Computed values

crystal & symmetry & functional & remark & electron effective mass m* [m_e] \\
\hline
Rb$_3$K$_2$CuAs$_2$ & R$\bar{3}$m & r2SCAN+D4+SOC & - & 0.23 \\
Ca$_5$MgS$_6$ & C2/m & r2SCAN+D4 & doubtful & 0.43 \\
ZrMoO$_4$ & I4$_1$/amd & r2SCAN & - & 0.96 \\
Li$_2$HgSiSe$_4$ & I$\bar{4}$2m & LDA & - & 0.16 \\
ordered MoS0.5Se0.5Te & Cm, no. 8 & SCAN+rVV10 & - & 0.54 \\
SnPtS3Se & Cm & HSE06+D3(BJ) & doubtful & 0.42 \\
Y$_3$ScAl$_2$N$_6$ & C2/m & r2SCAN & - & 0.35 \\
AgPb$_2$ClBr$_4$ & C2/m & MS1 & - & 0.40 \\